| Crystal | Symmetry | Case | Method | Remark | Result | observed |
|---|---|---|---|---|---|---|
| Pt-Ag-Ga compound Pt2AgGa | #139 | - | r2SCAN | - | lattice constant a 4.092 Å; lattice parameter c 7.328 Å; volumetric mass density 15.37 g/cc; average nearest-neighbour interatomic distance 2.746 Å | - |
| zinc molybdenum oxide (ZnMoO4) | #88 | - | r2SCAN+rVV10 | - | lattice constant a 4.794 Å; volumetric mass density 5.704 g/cc; average nearest-neighbour interatomic distance 1.829 Å | ZnMoO4 (P-1): density = 4.34 g/cm³ |
| Sr3MoO6 | C2/m | - | HSE06 | doubtful: two programs disagree under PBEsol | lattice constant a 10.08 Å; length of lattice vector b 5.897 Å | - |
| Pb2SeTe | #59 | - | r2SCAN | - | lattice constant a 4.487 Å; length of lattice vector b 6.382 Å; lattice parameter c 8.987 Å; volumetric mass density 8.015 g/cc; average nearest-neighbour interatomic distance 3.119 Å | - |
| rubidium tantalum fluoride (RbTaF6) | #225 | ε_[111] = +2%, uniaxial | r2SCAN | - | lattice constant a 9.442 Å; volumetric mass density 3.003 g/cc; average nearest-neighbour interatomic distance 2.020 Å; smallest first-neighbour distance of fluorine 1.907 Å; maximum first-shell bond length around fluorine 1.907 Å; strain averaged over the two transverse directions -0.949 % | - |
| rubidium silver gold sulfide (RbAg2AuS2) | #12 | biaxially strained by -0.8% in the (010) plane | r2SCAN | - | lattice constant a 10.29 Å; length of lattice vector b 5.821 Å; lattice parameter c 5.634 Å; volumetric mass density 5.535 g/cc; average nearest-neighbour interatomic distance 2.564 Å; smallest first-neighbour distance of rubidium 3.573 Å | - |
| Mg2H2O3 | P-3m1 | - | HSE06+D3 | - | lattice constant a 3.037 Å; lattice parameter c 7.297 Å; volumetric mass density 2.809 g/cc; average nearest-neighbour interatomic distance 1.435 Å; smallest first-neighbour distance of oxygen 0.957 Å; maximum first-shell bond length around oxygen 2.129 Å | - |
| Hf-Fe-Sn compound HfFe2Sn | #225 | - | r2SCAN | - | lattice constant a 6.161 Å; volumetric mass density 11.61 g/cc; average nearest-neighbour interatomic distance 2.668 Å; average distance d_avg from Hf to the 8 nearest atoms 2.668 Å | - |
| potassium sodium niobium oxide (KNaNb2O6) | #160 | - | r2SCAN | - | lattice constant a 5.634 Å; lattice parameter c 13.89 Å; volumetric mass density 4.486 g/cc; average nearest-neighbour interatomic distance 2.040 Å | K0.5Na0.5NbO3 (alloy, Amm2): density = 4.46 g/cm³ (hot-pressed, dense ceramic) |
| SnSi5 | Imm2 | - | PBEsol | - | lattice constant a 3.960 Å; length of lattice vector b 11.88 Å; lattice parameter c 5.620 Å; volumetric mass density 3.255 g/cc; average nearest-neighbour interatomic distance 2.382 Å; smallest first-neighbour distance of tin 2.547 Å | - |
| BaSrS2O8 | #148 | at a pressure of 10 GPa | HSE06 | - | lattice constant a 4.995 Å; lattice parameter c 21.23 Å; volumetric mass density 4.529 g/cc; average nearest-neighbour interatomic distance 1.654 Å; smallest first-neighbour distance of barium 2.710 Å; maximum first-shell bond length around barium 2.891 Å | - |
| calcium titanium oxide (Ca2Ti3O8) | #12 | at a pressure of 15 GPa | r2SCAN | - | lattice constant a 10.68 Å; length of lattice vector b 5.910 Å; lattice parameter c 4.944 Å; volumetric mass density 3.996 g/cc; average nearest-neighbour interatomic distance 1.946 Å; average Ti-site bond length (6 nearest neighbors) 1.938 Å | - |